formula	symmetry	case	functional	remark	result
Y2Mo2O7 pyrochlore	-	-0.8% axial strain in the [001] direction	r²SCAN	-	density of electronic states g(E) within roughly 0.4 eV on either side of the Fermi level 0.220 states/eV per atom; near-E_F spin polarization 99.96 %; largest atomic spin magnetic moment 1.762 Bohr magnetons; strain energy per atom 0.649 meV/atom; σ_uniaxial (tensile > 0) -2.016 GPa
Ba3LaTa4Ir4	I4mm	on the lattice of Ba3SrTa4Ir4	SG4	-	density of electronic states g(E) within roughly 0.4 eV on either side of the Fermi level 0.947 states/eV per atom
FeTi2S4	Fd-3m	-	r²SCAN	-	density of electronic states g(E) within roughly 0.4 eV on either side of the Fermi level 0.700 states/eV per atom; near-E_F spin polarization 26.24 %; largest atomic spin magnetic moment 2.837 Bohr magnetons
tetragonal Ta2TiWCo8 intermetallic	P-4m2	-	PBEsol+SOC	doubtful: the result may owe much to the strain of another method's geometry	density of electronic states g(E) within roughly 0.4 eV on either side of the Fermi level 1.542 states/eV per atom; largest atomic spin magnetic moment 0.573 Bohr magnetons; magnitude of the largest atomic orbital magnetic moment 0.049 Bohr magnetons
monoclinic ordered Sc3Bi2Se0.5S0.5	C2	-	vdW-DF3-opt1	-	density of electronic states g(E) within roughly 0.4 eV on either side of the Fermi level 0.486 states/eV per atom
orthorhombic ordered Hf0.5Ti0.5Rh3In2	Amm2	-2% biaxial strain parallel to (001)	PBEsol	-	density of electronic states g(E) within roughly 0.4 eV on either side of the Fermi level 0.506 states/eV per atom; strain energy per atom 10.72 meV/atom; mean in-plane stress σ_∥ (positive = tensile) -5.454 GPa
CsMnFeO6	P-31m	-	r²SCAN	not the ground state	density of electronic states g(E) within roughly 0.4 eV on either side of the Fermi level 0.400 states/eV per atom; near-E_F spin polarization 73.86 %; largest atomic spin magnetic moment 2.346 Bohr magnetons
tetragonal ordered Hf0.5Zr0.5Pt6In	I4/mmm	+4.5% biaxial strain parallel to (110)	HSE12s	-	density of electronic states g(E) within roughly 0.4 eV on either side of the Fermi level 0.330 states/eV per atom; strain energy per atom 41.17 meV/atom; mean in-plane stress σ_∥ (positive = tensile) 9.086 GPa
Bi3RuAl2O9	P-3m1	-	GAM	-	density of electronic states g(E) within roughly 0.4 eV on either side of the Fermi level 0.258 states/eV per atom; near-E_F spin polarization -74.88 %; largest atomic spin magnetic moment 0.812 Bohr magnetons
tetragonal titanium iron nitride (TiFeN)	P4/nmm	magnetic ordering: 90° spiral	rVV10	-	density of electronic states g(E) within roughly 0.4 eV on either side of the Fermi level 0.797 states/eV per atom; largest atomic spin magnetic moment 1.636 Bohr magnetons; energy relative to the FM-initialized state 147.6 meV per Fe atom
tetragonal Zr5Al3 intermetallic	I4/mcm	-2.25% axial strain in the [001] direction	r²SCAN	doubtful: the average over energy may be far from the value at the Fermi level itself, and can even change the other way	density of electronic states g(E) within roughly 0.4 eV on either side of the Fermi level 1.033 states/eV per atom
trigonal potassium lithium silver fluoride (KLiAgF6)	P-31c	-	PBEsol	doubtful: the average over energy may be far from the value at the Fermi level itself, and can even change the other way	density of electronic states g(E) within roughly 0.4 eV on either side of the Fermi level 0.608 states/eV per atom